Calculations on an N vacancy near the interface of Si3N4 on the polar faces of GaN (5.3 Å into the amorphous Si3N4 from interface 2, the N face, (000-1), of GaN against Si3N4, total charge +2, reaction: H in the N vacancy → the vacancy + H on a nearby anion) with HSE06 + transition-state theory with a kT/h prefactor (remark: one path at one site in one model; a route with other bond changes is lower; not checked against measurements) yield an order of magnitude, log10(k/s⁻¹), of the forward rate with zero-point vibrational energy correction at 125 °C of -16.2, an order of magnitude, log10(k/s⁻¹), of the forward rate with zero-point vibrational energy correction at 400 °C of -4.1, a decadic logarithm of the ZPVE-corrected rate constant of the reverse reaction in s⁻¹ at 125 °C of -10.3 and a decadic logarithm of the ZPVE-corrected rate constant of the reverse reaction in s⁻¹ at 400 °C of -0.6.
With ωB97X-D3(BJ), we obtain for the gas-phase oxidative addition of HCl to PtCl2(CO) to form PtHCl3(CO) a Cl–H distance in the product (broken bond) of 2.74 Å, a residual Cl···H Mayer bond order in the product after cleavage of that bond of 0.06, a r_Pt–Cl (new bond, product geometry) of 2.24 Å, a Pt-Cl Mayer BO (bond formed, product) of 0.86, a r_Pt–H (new bond, product geometry) of 1.51 Å and a Pt-H Mayer BO (bond formed, product) of 0.90.